Simulation summary

barium rhodium copper antimonide (BaRhCuSb₂) (space group P4/nmm, No. 129)
functional: r²SCAN
states at the Fermi level: 0.59 per eV per atom

Y4CoAg (space group F-43m)
functional: r²SCAN
states at the Fermi level: 1.04 per eV per atom